First-principles data

r2SCAN+rVV10 predicts that aluminum-doped Hf₀.₅Zr₀.₅O₂, antipolar orthorhombic phase (Pbca), 12.5% of cation sites doped, 3.12% of oxygen sites vacant as compensation (clamped to the polar phase's (111) plane at -2% biaxial strain, in its own lowest orientation, one quasi-random Hf14Zr14Al4O62 cell) has an effective coordination number of O of 3.2 and a mean bond length of O of 2.085 Å. LAK with a full core hole on r2SCAN geometries gives an O atom (neighbours Ga at 1.85 Å (which has 4 O), Zn at 2.04 Å (5 O), In at 2.10 Å (5 O)) in non-crystalline In–Ga–Zn oxide with [In]:[Ga]:[Zn] = 2:3:1 (defect-free, quenched sample 2, rearranged to a lower form, 1 eV broadening, energy scale calibrated to ZnO's measured peak) (remark: not checked against measurements; a learned potential made the glass) a peak cross-section of the O K-edge absorption (1st of 3 peaks) of 0.85 Mb, a peak cross-section of the O K-edge absorption (2nd of 3 peaks) of 0.72 Mb and a peak cross-section of the O K-edge absorption (3rd of 3 peaks) of 0.40 Mb. HISS gives an N vacancy with added H near the interface of Si3N4 on Si(001) (2.1 Å into the amorphous Si3N4 from interface 1) (remark: one site in one model; includes a wider rearrangement of the stack; the defect moves or rebonds away from this site; not checked against measurements) a binding energy (positive if bound) relative to a free H atom (charge 0 before and after) of 5.39 eV, a binding energy (positive if bound) relative to a free H atom (charge -1 before and after) of 4.36 eV and a binding energy (positive if bound) relative to a free H atom (Fermi level at the CBM of Si) of 5.39 eV. r2SCAN+rVV10 gives an adatom of Ni on free-standing monolayer PdS2 (pentagonal) a most stable charge with Fermi level in mid gap of 0.00 e. harmonic transition-state theory on r2SCAN+rVV10//rev-vdW-DF2 gives the bond scission of adsorbed OCFO that gives CFO* and O* on iridium (100) (remark: the same calculation in rev-vdW-DF2 missed its lab check on barriers) a log10 of the forward rate constant in s⁻¹ (200 °C) of 5.2, a log10 of the forward rate constant in s⁻¹ (300 °C) of 6.4, a log10 of the forward rate constant in s⁻¹ (400 °C) of 7.2 and a log10 of the backward rate constant in s⁻¹ (300 °C, per site at unit coverages) of 6.2. r2SCAN+rVV10 gives the band of the Si-H stretch of SiH bonded to three Si (the lower in wavenumber of 2 such; one mode per cell) at the reacting site after the step Si-H* + Hf(NEt2)4 → Si-Hf(NEt2)3* + HNEt2 on hydrogen-terminated silicon (100)-(2×1) with one hydrogen atom at each end of every dimer (1.2 nm² cell) (remark: the product may have lower forms) a mean length of the stretching bonds of 1.496 Å and a Cartesian force constant between the bond's two atoms (along the bond) of 15.6 eV/Å². r2SCAN+rVV10//rev-vdW-DF2 predicts that the reaction SiH3CH3* → SiH2CH3* + H* on Ni/Si-terminated NiSi(111) precovered with 5.2 CH3 per nm² (1.16 nm² cell) (remark: the same calculation in rev-vdW-DF2 missed its lab check on clean surfaces' barriers; any barrier to entering the layer is left out; DFT didn't follow the whole path) has an energy of the transition state relative to the gas-phase reactant of 0.14 eV. ωB97M-V/SMD//B3LYP-D4 predicts that the first transition state in the aqueous oxidation of the Ge-Ge bond of Ge(GeH3)2(OH)-GeH3 (a cluster model of germanium) by H2O2 with NH3 (3 further explicit waters, etchant at 1 mol/L, its parts already together, multistep oxidation; at this point: Ge-O forms and H transfer) has a Ge-Ge Wiberg bond order (bond to the leaving group) of 0.96, an intrinsic atomic orbital charge on the central Ge of 0.44 e, an intrinsic atomic orbital charge on the leaving Ge of 0.27 e and a Ge-O Wiberg bond order (forming bond) of 0.14. transition-state theory with Eckart tunneling on ωB97M-V//ωB97X-D3(BJ) gives the gas-phase protolysis HfI4 + CH3CH2OH → Hf(CH3CH2O)I3 + HI (remark: this method missed its lab check on rates) a log10 of the reaction probability per collision (100 °C, high-pressure limit) of -4.3, a log10 of the reaction probability per collision (200 °C, high-pressure limit) of -4.5, a log10 of the reaction probability per collision (300 °C, high-pressure limit) of -4.5 and a log10 of the reaction probability per collision (400 °C, high-pressure limit) of -4.5. HISS predicts that a Si dangling bond back-bonded to three O atoms near the interface of SiO₂ on Si₀.₅Ge₀.₅(001) strained to Si (3.6 Å into the amorphous SiO2 from interface 2, total charge 0, reaction: Si-H + NH3 → Si-NH2 + H2) (remark: one path at one site in one model; an end point may not be fully relaxed; the reactants have a lower arrangement; not checked against measurements) has an energy of the initial state relative to the neutral passivated site alone and NH3 in the gas of 0.15 eV. r2SCAN+rVV10 predicts that a Nᵢ center in ordered GeSe₀.₇₅S₀.₂₅ in P1̄, #2 (an ordered alloy) has a distance from the N atom to its nearest neighbour, Ge (charge -1) of 1.79 Å and a distance from the N atom to its nearest neighbour, Ge (charge -3) of 1.85 Å. binary-encounter-Bethe (BEB) theory on Hartree-Fock orbitals with an ωB97M-V threshold predicts that gaseous BCl2(NC4H8) (name: dichloro(pyrrolidino)borane) (remark: not checked against measurements) has an electron-impact ionization rate coefficient (Maxwellian electrons, kT = 2 eV) of 3.3e-16 m³/s, an electron-impact ionization rate coefficient (Maxwellian electrons, kT = 3 eV) of 3e-15 m³/s, an electron-impact ionization rate coefficient (Maxwellian electrons, kT = 5 eV) of 2.1e-14 m³/s and an electron-impact ionization rate coefficient (Maxwellian electrons, kT = 10 eV) of 1.2e-13 m³/s. ωB97M-V/SMD//B3LYP-D4 gives SnF₃–OSn(OH)₃ + H₃O⁺(aq) (Sn–O acid hydrolysis, SnO₂ cluster model) (3 further explicit waters, etchant at 1 mol/L, hydrolysis) (remark: this method missed its lab check; the change with temperature is unreliable; the metal has fewer neighbors than in many solids, so may react far more easily than its film; the metal may hold too few waters; ωB97M-V's barriers on metals are below measured ones; forms with a further bridge, which can be much lower, were left out) a Gibbs energy barrier at 80 °C (largest rise from the reactants or any minimum reached first) of 65.9 kJ/mol, a log10 of the Eyring rate per bond in s⁻¹ (80 °C, 1 mol/L of etchant) of 3.1, a Gibbs energy barrier at 160 °C (largest rise from the reactants or any minimum reached first) of 66.8 kJ/mol and a log10 of the Eyring rate per bond in s⁻¹ (160 °C, 1 mol/L of etchant) of 4.9. ωB97M-V/SMD//B3LYP-D4 predicts that the second transition state in the aqueous oxidation of the Si-H bond of Si(SiH3)3-H (a cluster model of silicon) by H2O2 (1 further explicit water, etchant at 1 mol/L, multistep oxidation; at this point: H-O forms, Si-H breaks and O-O breaks) has a Si-H Wiberg bond order (bond to the leaving group) of 0.75, an intrinsic atomic orbital charge on the central Si of 0.32 e and an intrinsic atomic orbital charge on the leaving H of -0.12 e. LDA on r2SCAN+rVV10 geometries predicts that a free-standing (111) slab of polar orthorhombic (Pca21) HfO₂ with 6 cation layers (polar axis c, with 1 × (OH⁻ added on the positive face and H⁺ added on the negative face), doped with 2 N for O and 1 O vacancy per 45 Å² cell, dopants in the outermost cation layer at the polarization's positive face) (remark: not checked against measurements; includes a lasting rearrangement of the host; sensitive to the arrangement of H) has a change on doping in the vacuum-level step (polarization's positive face minus polarization's negative face) of -0.01 eV. DFT (PBEsol) predicts that the band of the skeletal bend at C bonded to two C and three Ru (one mode per cell) at the reacting site after the step RuCp2 → C10H9Ru* + H* (RuCp2 dissociates at a C-H bond of a ring) on Ru(0001) covered by a quarter monolayer of hcp-hollow O in a (2×2) structure (1.0 nm² cell) (remark: not checked against measurements; the product may have lower forms) has an infrared intensity (per cell, field normal to the surface) of 0.0 km/mol.